r2SCAN meta-GGA run on amorphous In-Ga-Zn-O (In:Ga:Zn = 4:2:3), O atom (bonded to 2 In and 2 Zn; 2.94 Å from the defect) at interstitial H (charge -1; as a hydroxyl; nearest metals In at 2.3 Å, In at 2.5 Å, Zn at 2.5 Å, In at 2.6 Å and In at 2.8 Å) (remark: such values missed their lab check; a learned potential made the glass; metals trap two of the electrons, and in HSE06 such forms are almost never as stable as charge +1) finished: ¹⁷O quadrupole coupling constant (C_Q) = 3.14 MHz, asymmetry parameter η of the electric field gradient tensor = 0.44
PBEsol on rescaled r²SCAN geometries run on hafnium nitride (HfN) in #225, F bound to the N vacancy (remark: not checked against measurements) finished: log10 of the vacancy-to-host-atom ratio at which half of the fluorine is trapped at 100 °C = -37.6, log10 of the vacancy-to-host-atom ratio at which half of the fluorine is trapped at 400 °C = -21.5, log10 of the vacancy-to-host-atom ratio at which half of the fluorine is trapped at 800 °C = -14.1
optB88-vdW//rev-vdW-DF2 run on surface reaction Co(TMEDA)Cl2(ads) + AlI3(ads) → Co(TMEDA)Cl(ads) + AlClI3(ads) on CoAl(110) with Al/Co termination, tmeda: tetramethylethylenediamine (remark: this method puts whole depositions too far uphill; an adsorbate has partly split) finished: surface reaction energy ΔE, each adsorbate in its own cell = -0.02 eV
RPBE//r²SCAN+rVV10 run on α-cristobalite SiO2(101) with 4.9 single silanols per nm², etch step (*O)3Si(CF3) + HF(g) + H2O(g) → (*O)2SiF(CF3) + *OH + H2O(g) (HF breaking the Si-O back bond, with H2O as the proton's relay), 1.63 nm² cell (remark: r2SCAN+rVV10 missed its lab check on barriers; a better way to the gas may need less; a lower path may exist; the saddle may be that of another motion) finished: overall activation energy (maximum energy rise from any state to any later state, desorption included) = 2.30 eV
B2GP-PLYP-D3(BJ)//ωB97X-D3(BJ) run on the gas-phase dissociative ionization e⁻ + nBuNH2 → nPr⁺ (rearranged) + CH2NH2 + 2 e⁻, parent molecule: butylamine (remark: this method's mean absolute error is over its lab check's limit) finished: reaction threshold energy from thermochemistry at 0 K = 10.51 eV
r²SCAN+rVV10 on rev-vdW-DF2 geometries run on clean Mo(110), ordered monolayer of the phosphonic acid C12H24F3O3P (R-PO(OH)2 → RPO3H* + ½ H2, R = 12,12,12-trifluorododecyl) (remark: not checked against measurements; a small difference, which magnifies errors) finished: ΔE_rxn per additional molecule for a coverage change from 3.58 to 4.09 nm⁻² (exothermic if negative) = -4.4 eV, ΔE_rxn per additional molecule for a coverage change from 4.09 to 4.77 nm⁻² (exothermic if negative) = -4.9 eV
PBE0-D3(BJ) on r²SCAN+rVV10 geometries run on Si-rich a-SiN:H with 13 at.% H (Si52N56H16 model), reaction Si-Si + H2O → Si-OH + H-Si of one molecule with one Si-Si bond, single site chosen for a low-energy TS: bond length 2.6 Å, Si under attack bound to 2 N and 2 Si, departing Si bound to 1 N and 3 Si with angles of 109°, 112° and 126° to that bond (remark: barely checked against measurements; the glass is a bond-switching model; probably about 0.2 eV too low, to judge by coupled cluster on molecules) finished: relative TS energy ΔE_TS (w.r.t. the gas-phase reactant and guest-free glass) = 0.13 eV, activation energy relative to the molecule's lowest-energy state next to the bond = 0.82 eV
rev-vdW-DF2 run on SiI3CH3 adsorbed on Si-terminated HfSi(210) (axes b < c < a) (remark: this method missed its lab check on binding energies; an adsorbate has partly split; some starts fell apart, so it may be short-lived) finished: adsorption Gibbs free energy ΔG_ads(T, p) at T = 200 °C and p = 10 Pa, harmonic approximation = -1.07 eV, adsorption Gibbs free energy ΔG_ads(T, p) at T = 300 °C and p = 10 Pa, harmonic approximation = -0.80 eV, adsorption Gibbs free energy ΔG_ads(T, p) at T = 400 °C and p = 10 Pa, harmonic approximation = -0.54 eV
r2SCAN meta-GGA run on amorphous In-Ga-Zn-O (In:Ga:Zn = 1:3:2), O atom (bonded to 3 Ga; 2.78 Å from the defect) at an O vacancy holding one H (charge -1; as H on metal; the missing O was bonded to 3 Ga; nearest metals Ga at 1.6 Å, Ga at 1.8 Å, Ga at 2.1 Å, Ga at 3.4 Å and Ga at 3.6 Å) (remark: such values missed their lab check; a learned potential made the glass; metals trap two of the electrons, and in HSE06 such forms are almost never as stable as charge +1) finished: ¹⁷O quadrupole coupling constant (C_Q) = 4.63 MHz, asymmetry parameter η of the electric field gradient tensor = 0.13
r²SCAN-D4//ωB97X-D3(BJ) run on gaseous Nb(vinyl)Cl4, name: tetrachloro(vinyl)niobium (remark: not checked against measurements) finished: IE_v = 9.83 eV, adiabatic ionization energy (rearranged cation) = 8.42 eV, vertical electron affinity = 2.21 eV, adiabatic electron affinity = 2.64 eV, anion vertical detachment energy = 2.79 eV
r²SCAN+rVV10 run on SiMe2(NMe2)2 adsorbed on AlN(0001), with NH2 on three in four of the top Al atoms and NH3 on the rest, coverage 1.00 × 10¹⁴ cm⁻², molecular state (remark: the slab has an unscreened polarization field) finished: adsorption-induced deformation energy of the surface = 0.03 eV, adsorbate deformation energy = 0.10 eV, interaction term of the adsorption energy, with adsorbate and surface in their deformed geometries = -0.72 eV, nonlocal dispersion contribution to the adsorption energy = -0.46 eV
scalar-relativistic PBE0 run on Tc + Tl system (two neutral atoms in free space), lowest electronic state found, head-on collision, vs. center-of-mass energy (remark: not checked against measurements) finished: r_min at 300 eV = 0.988 Å, r_min at 1000 eV = 0.744 Å, r_min at 3000 eV = 0.544 Å
ωB97M-V//ωB97X-D3(BJ) run on gas-phase dissociative ionization e⁻ + AlCl(OtBu) → AlCl⁺ + OtBu + 2 e⁻ (remark: not checked against measurements) finished: reaction threshold energy from thermochemistry at 0 K = 11.99 eV
rev-vdW-DF2 with HSE06 band edges run on diamond cubic silicon, interstitial nickel (Ni_i), using elemental reference phases for the atomic chemical potentials (remark: a lower state may be missing; not checked against measurements) finished: midgap formation energy = 0.75 eV, most stable charge state with the Fermi level at midgap = 0.00 e
DD-PBE0 run on H interstitial in amorphous In-Ga-Zn-O (In:Ga:Zn = 2:3:1), 174-atom supercell, sample 1, E_F at the CBM, referenced to ½H2 (remark: a learned potential made the glass; not checked against measurements; includes a lasting rearrangement of the glass) finished: energy of formation at the most favourable site as a hydroxyl group with two neighbouring trapped electrons (charge -1) = 0.04 eV
r²SCAN on HSE06 geometries run on rock salt magnesium oxide, carbon at the oxygen position (C_O), charge 0, spin 1, about D3d symmetry, nucleus: Mg with 5 O at 2.04 to 2.14 Å and 1 C at 2.18 Å, 2.18 Å from the atom with the most spin, mean of 6 alike (remark: the isotropic part lacks core polarization) finished: ²⁵Mg Fermi contact term a_iso = -3.42 MHz, ²⁵Mg axial hyperfine parameter b (A∥ = a + 2b) = -1.01 MHz
r²SCAN+rVV10//rev-vdW-DF2 run on Al(CH3)3 adsorbed on (110)-oriented, Al/Ni-terminated NiAl after prior adsorption of 4.3 CO per nm², cell cross-section 0.94 nm^2 (remark: the same calculation in rev-vdW-DF2 missed its lab check on clean surfaces) finished: E_ads (negative if bound) = -1.12 eV, change in E_ads with respect to the pristine surface (positive = less strongly bound) = -0.03 eV
r2SCAN meta-GGA run on ruthenium interstitial in amorphous Si2N2O, charge state q = 0, lowest-energy site per supercell, averaged over supercells (remark: a learned potential made the glass; the guest binds to a flaw of the glass in some cells) finished: Bader charge on the Ru atom = -0.09 e, net spin moment = 1.3 Bohr magnetons
r²SCAN+rVV10 run on Sn monomer on Ag(111) finished: closest Ag separation at the diffusion saddle point (lowest-barrier hop) = 2.69 Å, saddle-point height over the outermost atom of the clean surface, lowest-energy hopping path = 2.12 Å, atoms-in-molecules (AIM) charge at the saddle point of the minimum-barrier hop = 0.32 e, absolute value of the Hirshfeld-projected spin moment on the adatom, easiest-hop TS = 0.00 Bohr magnetons
a collision-limit estimate on PBE0-D3(BJ) run on gas-phase reaction Zr(MeCp)(NMe2)3 → Zr(MeCp)(NMe2)2 + NMe2 (remark: not checked against measurements) finished: log10 of an upper bound on the high-pressure rate constant in s⁻¹ at 200 °C = -16.6, log10 of an upper bound on the high-pressure rate constant in s⁻¹ at 300 °C = -10.2, log10 of an upper bound on the high-pressure rate constant in s⁻¹ at 400 °C = -5.7
r2SCAN meta-GGA run on In-Zn-O in the amorphous phase (In:Zn at. ratio 1:3), Zn atom (bonded to 4 O; 2.64 Å from the defect) (the lower in shift of 2 such) at interstitial H (charge +1; as a hydroxyl; nearest metals Zn at 2.5 Å, Zn at 2.5 Å, Zn at 2.6 Å, Zn at 2.6 Å and Zn at 2.6 Å) (remark: not checked against measurements; a learned potential made the glass; includes a lasting rearrangement of the glass; without the cell's charged background, about 0.2 eV higher per unit of positive charge; with the core hole its sign may differ) finished: initial-state zinc 1s core-electron binding energy minus its mean value in the film without defects = -0.34 eV, initial-state Zn 1s core-level shift (CLS) from the same atom's binding energy in the pristine structure = -0.08 eV
HSE06 on r²SCAN geometries run on low-density amorphous structure of InGaZnO4 at 4.75 grams per cubic centimetre, In atom (neighbours O at 2.13, 2.14, 2.17 and 2.33 Å; H at 1.74 Å; nearest metal Zn at 2.87 Å; 1.74 Å from the defect) at interstitial H (charge -1; as H on metal; nearest metals In at 1.7 Å, In at 3.0 Å, Ga at 3.2 Å, In at 3.3 Å and Zn at 3.6 Å) (remark: such values missed their lab check, which had only other elements; a learned potential made the glass; usually not the lowest form at this charge) finished: ¹¹⁵In quadrupolar coupling constant C_Q = -369 MHz, asymmetry parameter η of the electric field gradient tensor = 0.44
rev-vdW-DF2 run on NbBr* → Nb* + Br* on Si-terminated NbSi2(10-12) (remark: this method missed its lab check) finished: reaction barrier measured from the adsorbed reactant = 1.02 eV
HSE06-D3(BJ)//r²SCAN+rVV10 run on β-Si3N4(0001) (NH2: 6.0 nm⁻², NH: 6.0 nm⁻²), etch step (*N)2ZrF2 + HCl(g) → (*N)ZrClF2 + *NH (HCl breaking the Zr-N back bond; once the site has reacted with 1 HF; Zr in place of the reacting Si atom; the site also has a dative bond to *NH; the site also has a dative bond to *NH2), supercell cross-section 1.50 nm² finished: theoretical electronic gap of the starting thin slab model, counting surface states = 4.49 eV, highest occupied level of the slab relative to the vacuum level before reaction = -5.35 eV, LUMO level of the slab before the etch step (E_vac = 0) = -0.86 eV